Task: estimate the PBE+D3(BJ) result for Nb substituting for W (next to 6 S) in W2Mo2S7Te (P3m1) (1 in 6) (remark: doubtful).
Answer: net spin moment of the cell 0.170 μB and largest spin moment on one atom 0.035 μB

Task: estimate the GGA-PBEsol result for a (100) film of Ba4Sr (about 11 Å thick ({210} on the underlying cubic axes), with Cs for the outermost Ba).
Answer: work function 2.1 eV

Task: estimate the SevenNet-0 (machine-learned potential) result for Al2AsInP2 (P3m1).
Answer: elastic constant C44 26.93 GPa

Q: What does HSE give for the (010) surface of GeSc2SeTe3 (Imm2) (14.5 Å film)?
A: The ionization energy is 4.8 eV.

Task: estimate the rev-vdW-DF2 result for C4MoSi3 (11-20) (P3m1) (7.7-Å-thick slab).
Answer: work function 4.9 eV

Task: estimate the PBEsol+D3 result for phosphorus substituting for selenium (site 4 of 4) in Ga3InSe4 (P3m1) (1 out of 16) (remark: doubtful).
Answer: net spin moment of the cell 0.209 μB and largest spin moment on one atom 0.016 μB

Q: What does GGA-PBEsol give for HfMoO5 (Pm)?
A: The lattice constant a is 3.913 Å, the lattice constant b is 3.762 Å, the lattice constant c is 6.454 Å, the density is 6.263 g/cm³, the mean distance to the nearest neighbour is 1.878 Å and the mean distance from Mo to its 6 nearest neighbours is 1.919 Å.

Q: What does r²SCAN give for a neutral tellurium vacancy defect (site 1 of 3) in Ge4Se2SnTe3 (Cm) (supercell of 30 atoms)?
A: The mean outward shift of the defect site's first shell of neighbours is -0.295 Å and the largest shift of a host atom is 1.131 Å.

Task: estimate the GGA-PBE result for CsCl-type AlCo (110) (12.0-Å-thick slab).
Answer: density of states within about 0.2 eV of the Fermi level 0.551 states/eV per atom

Task: estimate the GGA-PBEsol result for CdMg2S4Zn (Pm).
Answer: formation energy -1.1 eV per atom

Q: What does GGA-PBEsol give for 2H-CuInO2 (P63/mmc)?
A: The lattice constant a is 3.297 Å, the lattice constant c is 11.51 Å, the density is 6.444 g/cm³, the mean distance to the nearest neighbour is 1.911 Å and the shortest distance between two atoms is 1.823 Å.

Q: What does rev-vdW-DF2 give for bismuth substituting for copper in Co2CuS4 (I4_1/amd) (1 out of 4) (remark: doubtful: it includes the strain energy of another functional's geometry)?
A: The substitution energy is 2.1 eV.

Q: What does r2SCAN+D3(BJ)-ATM give for the (0001) surface of hexagonal La2O3 (P-3m1) (18.6 Å film)?
A: The electron affinity is 1.4 eV.
In experiments on La2O3 (P-3m1), the electron affinity is 1.9 eV.

Task: estimate the PET-OMat-S+D3(BJ) (machine-learned potential) result for a neutral bismuth antisite on the antimony site in BiSbTe3 (P-1) (30 atoms per supercell, pure elements as reference).
Answer: formation energy -0.2 eV

Task: estimate the GGA-PBEsol result for SSeZn2 (P-4m2).
Answer: calculated widest gap near the Fermi level 1.554 eV and calculated gap between filled and empty levels 1.554 eV

Q: What does DFT-LDA give for rock-salt ClNa (110) (11.9-Å-thick slab) (remark: doubtful: it includes the strain energy of another functional's geometry)?
A: The surface energy is 0.4 J/m².
As measured, ClNa (Fm-3m) has a surface energy of 0.3 J/m² (single crystal).